Simulation summary

When rhombohedral H3OI [R3m] is calculated with rVV10 (remark: doubtful: it relaxed to a cell whose proportions differ from the given one's by over 8%), the mean atomic volume is 16.1 Å³/atom.

When rhombohedral Lu2O2HF [R3m] is calculated with HSE06, the mean atomic volume is 12.3 Å³/atom.